First-principles data

Hf2NbSn [Cmcm]; r2SCAN+SOC; density of states within about 0.2 eV of the Fermi level 0.736 states/eV per atom
Lu4Sc2CoO12 [P1]; PBEsol; magnetic moment 0.16 μB/atom
V₅Ge [Cmmm], (100)-plane biaxial strain: +1.5%; PET-OMat-S (machine-learned potential); volume 13.7 Å³/atom
RuO₄ (ruthenium tetroxide) [C2/c]; r2SCAN+D3(BJ); shortest distance from O to its first shell of neighbours 1.688 Å; longest distance from O to its first shell of neighbours 1.689 Å
Ni₂CuAl₄ [R-3m]; vdW-DF; density of states within about 0.2 eV of the Fermi level 0.343 states/eV per atom
Pt₂NiAuAl₆ [P3m1]; optPBE-vdW; density of states within about 0.2 eV of the Fermi level 0.198 states/eV per atom
Sn4Pb2STe5 [P3m1], +1.5% uniaxial strain along [11-20]; PBE0 (remark: doubtful: the cells may differ in a second way, such as a distortion that only some of them made, so their differences needn't come from the stated change); computed band gap 1.12 eV
Ni₂Ag₃Cu₂ [C2/m]; r2SCAN; computed band gap 0.00 eV
Rb₄MoS₄ [P-43m], shear strain of +3.6% between the [110] and [001] directions; LDA (remark: doubtful: the gap is so narrow that the bands may be crossed or inverted); computed band gap 0.10 eV
CuInF₄ [P-43m], at 4 GPa; PBEsol; volume 15.6 Å³/atom
ZnIn₂Se₄ (zinc indium selenide) [P-42m]; PBEsol; bulk modulus 39 GPa
Al₆Se₅S [P3m1], at 2 GPa; r2SCAN+D4; volume 23.1 Å³/atom